Computed values

According to r2SCAN+rVV10, monoclinic cesium potassium zirconium sulfide CsKZrS3 (C2/c, monoclinic) has a distance to the next valence band of 0.06 eV.

According to r2SCAN+rVV10, triclinic gold protactinium bromide AuPaBr6 (P-1, triclinic) has a distance to the next valence band of 0.20 eV.

According to r2SCAN+rVV10, triclinic C24H32N2O4 (P-1, triclinic) has a distance to the next valence band of 0.38 eV.

At the r2SCAN+rVV10 level, monoclinic Ba3GeSe4 (Pm, monoclinic) shows a distance to the next valence band of 0.06 eV.